Relaxed structures from a DFT study of CH3C(CH3)NCCHN adsorbed on Co/Si-terminated CoSi2(110)

They can include metastable forms and reference structures, such as a clean host or a free molecule. Learned potentials proposed many of the starting structures, and made any amorphous part.

A slab (C5Co30H7N2Si60), relaxed in rev-vdW-DF2 with the first 54 atoms held:
104
Lattice="11.3475 0 0 -3.7825 10.6985 0 0 0 25" pbc="T T F"
Co 0 0 6
Si 6.935 0.446 6
Si 9.456 1.337 6
Co 5.043 1.783 6
Si 0.63 2.229 6
Si 3.152 3.12 6
Co -1.261 3.566 6
Si 5.674 4.012 6
Si 8.195 4.904 6
Co 3.783 5.349 6
Si -0.63 5.795 6
Si 1.891 6.687 6
Co -2.522 7.132 6
Si 4.413 7.578 6
Si 6.935 8.47 6
Co 2.522 8.915 6
Si -1.891 9.361 6
Si 0.63 10.253 6
Si 1.261 0.446 7.891
Co 8.195 0.892 7.891
Si 3.783 1.337 7.891
Si 6.304 2.229 7.891
Co 1.891 2.675 7.891
Si 8.826 3.12 7.891
Si 0 4.012 7.891
Co 6.935 4.458 7.891
Si 2.522 4.904 7.891
Si 5.043 5.795 7.891
Co 0.63 6.241 7.891
Si 7.565 6.687 7.891
Si -1.261 7.578 7.891
Co 5.674 8.024 7.891
Si 1.261 8.47 7.891
Si 3.782 9.361 7.891
Co -0.63 9.807 7.891
Si 6.304 10.253 7.891
Co 0 0 9.783
Si 6.935 0.446 9.783
Si 9.456 1.337 9.783
Co 5.043 1.783 9.783
Si 0.63 2.229 9.783
Si 3.152 3.12 9.783
Co -1.261 3.566 9.783
Si 5.674 4.012 9.783
Si 8.195 4.904 9.783
Co 3.783 5.349 9.783
Si -0.63 5.795 9.783
Si 1.891 6.687 9.783
Co -2.522 7.132 9.783
Si 4.413 7.578 9.783
Si 6.935 8.47 9.783
Co 2.522 8.915 9.783
Si -1.891 9.361 9.783
Si 0.63 10.253 9.783
Co 8.15 0.92 11.622
Co 6.915 4.442 11.61
Si -1.251 7.547 11.649
Co 5.715 8.059 11.628
Si 1.282 8.431 11.649
Si 1.227 0.431 11.693
Si 3.825 1.34 11.719
Co 1.909 2.641 11.683
Si 8.822 3.133 11.697
Si -0.03 4.008 11.675
Si 2.549 4.917 11.678
Si 5.047 5.818 11.679
Co 0.635 6.212 11.669
Si 7.563 6.671 11.679
Si 3.809 9.371 11.652
Co -0.623 9.808 11.749
Si 6.309 10.316 11.742
Si 6.237 2.23 11.773
Si 0.556 2.355 13.47
Si 3.127 3.245 13.486
Si -0.703 5.795 13.499
Si 1.955 6.716 13.488
Co 8.797 7.136 13.523
Si 4.492 7.608 13.54
Co 2.592 8.905 13.498
Si -1.922 9.29 13.524
Si 0.738 10.146 13.547
Si 6.978 0.43 13.563
Si 9.333 1.335 13.573
Co 10.043 3.577 13.58
Si 5.745 4.074 13.566
Si 8.121 4.902 13.568
Co 3.823 5.38 13.572
Si 6.918 8.505 13.572
Co -0.03 0.153 13.692
Co 4.978 1.867 13.759
N -2.19 10.568 14.729
C 3.914 0.505 14.986
C 2.512 0.653 15.263
N 4.872 1.318 15.59
H 2.193 1.465 15.937
H 6.681 2.937 16.269
C 5.32 1.364 16.799
C 6.365 2.368 17.153
H 0.345 10.383 17.447
H 7.24 1.865 17.595
C 4.845 0.409 17.85
H 5.981 3.069 17.913
H 1.925 10.566 18.27
H 4.376 0.955 18.685

A slab (C5Co30H7N2Si60), relaxed in rev-vdW-DF2 with the first 54 atoms held:
104
Lattice="11.3475 0 0 -3.7825 10.6985 0 0 0 25" pbc="T T F"
Co 0 0 6
Si 6.935 0.446 6
Si 9.456 1.337 6
Co 5.043 1.783 6
Si 0.63 2.229 6
Si 3.152 3.12 6
Co -1.261 3.566 6
Si 5.674 4.012 6
Si 8.195 4.904 6
Co 3.783 5.349 6
Si -0.63 5.795 6
Si 1.891 6.687 6
Co -2.522 7.132 6
Si 4.413 7.578 6
Si 6.935 8.47 6
Co 2.522 8.915 6
Si -1.891 9.361 6
Si 0.63 10.253 6
Si 1.261 0.446 7.891
Co 8.195 0.892 7.891
Si 3.783 1.337 7.891
Si 6.304 2.229 7.891
Co 1.891 2.675 7.891
Si 8.826 3.12 7.891
Si 0 4.012 7.891
Co 6.935 4.458 7.891
Si 2.522 4.904 7.891
Si 5.043 5.795 7.891
Co 0.63 6.241 7.891
Si 7.565 6.687 7.891
Si -1.261 7.578 7.891
Co 5.674 8.024 7.891
Si 1.261 8.47 7.891
Si 3.782 9.361 7.891
Co -0.63 9.807 7.891
Si 6.304 10.253 7.891
Co 0 0 9.783
Si 6.935 0.446 9.783
Si 9.456 1.337 9.783
Co 5.043 1.783 9.783
Si 0.63 2.229 9.783
Si 3.152 3.12 9.783
Co -1.261 3.566 9.783
Si 5.674 4.012 9.783
Si 8.195 4.904 9.783
Co 3.783 5.349 9.783
Si -0.63 5.795 9.783
Si 1.891 6.687 9.783
Co -2.522 7.132 9.783
Si 4.413 7.578 9.783
Si 6.935 8.47 9.783
Co 2.522 8.915 9.783
Si -1.891 9.361 9.783
Si 0.63 10.253 9.783
Co 1.911 2.691 11.611
Co 0.677 6.212 11.622
Si 3.761 9.4 11.649
Co -0.672 9.772 11.628
Si 6.294 10.284 11.649
Si 1.263 0.462 11.679
Co 8.19 0.921 11.67
Si 3.778 1.314 11.679
Si 6.277 2.216 11.678
Si 8.856 3.125 11.675
Si 0.004 3.999 11.696
Co 6.917 4.491 11.683
Si 5.001 5.792 11.719
Si 7.599 6.701 11.693
Si -1.266 7.515 11.742
Co 5.666 8.023 11.748
Si 1.234 8.46 11.652
Si 2.589 4.902 11.774
Si 6.87 0.416 13.488
Si 9.529 1.338 13.499
Si 5.701 3.888 13.486
Si 8.269 4.777 13.47
Si 4.306 7.685 13.547
Si 6.965 8.541 13.523
Co 2.452 8.926 13.498
Si 0.552 10.224 13.54
Co -3.753 10.695 13.523
Co 5.003 1.753 13.573
Si 0.704 2.23 13.568
Si 3.081 3.058 13.566
Co -1.217 3.556 13.58
Si -0.507 5.797 13.573
Si 1.848 6.702 13.563
Si -1.875 9.325 13.571
Co 8.856 6.979 13.692
Co 3.848 5.265 13.761
N 7.234 7.263 14.728
C 4.913 6.628 14.986
C 6.314 6.48 15.263
N 3.955 5.816 15.591
H 6.634 5.667 15.937
H 2.162 4.184 16.284
C 3.507 5.775 16.801
C 2.461 4.775 17.16
H 4.674 7.479 17.432
H 1.575 5.285 17.572
C 3.985 6.734 17.847
H 2.832 4.095 17.945
H 3.122 7.25 18.296
H 4.49 6.193 18.664

A slab (C5Co30H7N2Si60), relaxed in rev-vdW-DF2 with the first 54 atoms held:
104
Lattice="11.3475 0 0 -3.7825 10.6985 0 0 0 25" pbc="T T F"
Co 0 0 6
Si 6.935 0.446 6
Si 9.456 1.337 6
Co 5.043 1.783 6
Si 0.63 2.229 6
Si 3.152 3.12 6
Co -1.261 3.566 6
Si 5.674 4.012 6
Si 8.195 4.904 6
Co 3.783 5.349 6
Si -0.63 5.795 6
Si 1.891 6.687 6
Co -2.522 7.132 6
Si 4.413 7.578 6
Si 6.935 8.47 6
Co 2.522 8.915 6
Si -1.891 9.361 6
Si 0.63 10.253 6
Si 1.261 0.446 7.891
Co 8.195 0.892 7.891
Si 3.783 1.337 7.891
Si 6.304 2.229 7.891
Co 1.891 2.675 7.891
Si 8.826 3.12 7.891
Si 0 4.012 7.891
Co 6.935 4.458 7.891
Si 2.522 4.904 7.891
Si 5.043 5.795 7.891
Co 0.63 6.241 7.891
Si 7.565 6.687 7.891
Si -1.261 7.578 7.891
Co 5.674 8.024 7.891
Si 1.261 8.47 7.891
Si 3.782 9.361 7.891
Co -0.63 9.807 7.891
Si 6.304 10.253 7.891
Co 0 0 9.783
Si 6.935 0.446 9.783
Si 9.456 1.337 9.783
Co 5.043 1.783 9.783
Si 0.63 2.229 9.783
Si 3.152 3.12 9.783
Co -1.261 3.566 9.783
Si 5.674 4.012 9.783
Si 8.195 4.904 9.783
Co 3.783 5.349 9.783
Si -0.63 5.795 9.783
Si 1.891 6.687 9.783
Co -2.522 7.132 9.783
Si 4.413 7.578 9.783
Si 6.935 8.47 9.783
Co 2.522 8.915 9.783
Si -1.891 9.361 9.783
Si 0.63 10.253 9.783
Co 1.857 2.667 11.589
Co 6.971 4.486 11.596
Co 0.652 6.245 11.61
Co -0.601 9.81 11.627
Si 1.275 0.424 11.671
Si 3.748 1.347 11.674
Si 6.276 2.301 11.67
Si 8.836 3.139 11.699
Si -0.012 4.029 11.696
Si 2.507 4.882 11.669
Si 5.062 5.759 11.68
Si 7.604 6.698 11.733
Si -1.23 7.588 11.693
Co 5.669 7.997 11.653
Si 1.292 8.472 11.727
Si 3.781 9.342 11.704
Si 6.295 10.23 11.702
Co 8.129 0.892 11.787
Si 9.585 1.383 13.459
Co 4.897 2.025 13.512
Co 3.799 5.123 13.513
Si 4.332 7.387 13.488
Si 7.003 8.438 13.546
Co -3.716 10.686 13.517
Si 6.7 0.575 13.586
Si 0.622 2.244 13.571
Co -1.256 3.624 13.565
Si 5.861 4.122 13.585
Si 8.174 4.919 13.562
Si -0.477 5.839 13.592
Si 1.908 6.612 13.587
Co -2.414 7.125 13.566
Co 2.591 8.91 13.628
Si -1.788 9.369 13.609
Si 0.592 10.329 13.579
Si 2.847 3.045 13.661
N 5.559 8.066 14.623
C 3.762 9.588 15.004
C 5.058 9.171 15.256
N 7.23 0.224 15.377
H 6.557 2.662 15.78
H 5.753 9.778 15.855
C 7.221 0.772 16.558
C 6.918 2.218 16.717
H 7.829 2.763 17.021
H 6.168 2.373 17.509
H 3.61 9.581 17.579
C 3.718 10.655 17.78
H 8.527 0.133 18.141
H 6.822 0.261 18.591

A slab (C5Co30H7N2Si60), relaxed in rev-vdW-DF2 with the first 54 atoms held:
104
Lattice="11.3475 0 0 -3.7825 10.6985 0 0 0 25" pbc="T T F"
Co 0 0 6
Si 6.935 0.446 6
Si 9.456 1.337 6
Co 5.043 1.783 6
Si 0.63 2.229 6
Si 3.152 3.12 6
Co -1.261 3.566 6
Si 5.674 4.012 6
Si 8.195 4.904 6
Co 3.783 5.349 6
Si -0.63 5.795 6
Si 1.891 6.687 6
Co -2.522 7.132 6
Si 4.413 7.578 6
Si 6.935 8.47 6
Co 2.522 8.915 6
Si -1.891 9.361 6
Si 0.63 10.253 6
Si 1.261 0.446 7.891
Co 8.195 0.892 7.891
Si 3.783 1.337 7.891
Si 6.304 2.229 7.891
Co 1.891 2.675 7.891
Si 8.826 3.12 7.891
Si 0 4.012 7.891
Co 6.935 4.458 7.891
Si 2.522 4.904 7.891
Si 5.043 5.795 7.891
Co 0.63 6.241 7.891
Si 7.565 6.687 7.891
Si -1.261 7.578 7.891
Co 5.674 8.024 7.891
Si 1.261 8.47 7.891
Si 3.782 9.361 7.891
Co -0.63 9.807 7.891
Si 6.304 10.253 7.891
Co 0 0 9.783
Si 6.935 0.446 9.783
Si 9.456 1.337 9.783
Co 5.043 1.783 9.783
Si 0.63 2.229 9.783
Si 3.152 3.12 9.783
Co -1.261 3.566 9.783
Si 5.674 4.012 9.783
Si 8.195 4.904 9.783
Co 3.783 5.349 9.783
Si -0.63 5.795 9.783
Si 1.891 6.687 9.783
Co -2.522 7.132 9.783
Si 4.413 7.578 9.783
Si 6.935 8.47 9.783
Co 2.522 8.915 9.783
Si -1.891 9.361 9.783
Si 0.63 10.253 9.783
Si 3.732 1.34 11.63
Si 6.3 2.288 11.623
Si 8.809 3.157 11.647
Co 6.922 4.49 11.627
Co 0.647 6.24 11.607
Co 5.69 8.046 11.631
Si 1.229 0.394 11.744
Co 8.192 0.895 11.712
Co 1.834 2.642 11.656
Si -0.021 4.014 11.697
Si 2.521 4.883 11.684
Si 5.017 5.785 11.681
Si 7.599 6.68 11.676
Si -1.253 7.54 11.691
Si 3.783 9.343 11.693
Si 6.323 10.257 11.683
Si 1.341 8.453 11.793
Co -0.576 9.784 11.757
Si 6.799 0.531 13.442
Co 4.982 1.831 13.423
Si 9.424 1.393 13.537
Si 3.105 3.136 13.534
Co 10.07 3.552 13.542
Si 5.64 4.027 13.508
Si 8.173 4.846 13.533
Si -0.57 5.775 13.547
Si 4.561 7.463 13.509
Si 6.958 8.282 13.531
Si -1.959 9.301 13.47
Si 0.586 2.163 13.558
Co 3.75 5.354 13.582
Si 1.819 6.607 13.554
Co -2.497 7.061 13.571
Co 2.697 8.762 13.714
Si 0.67 10.286 13.669
Co 7.493 10.526 13.698
N 9.603 0.093 14.737
C 3.461 10.236 14.975
C 4.876 10.04 15.266
N 2.473 9.459 15.53
H 0.271 7.924 15.707
C 1.102 9.945 15.655
H 5.155 9.222 15.948
H 5.422 1.342 16.038
C 0.24 8.861 16.282
H -0.807 9.191 16.354
C 4.798 0.541 16.464
H 3.758 0.896 16.508
H 0.611 8.649 17.299
H 5.148 0.345 17.494
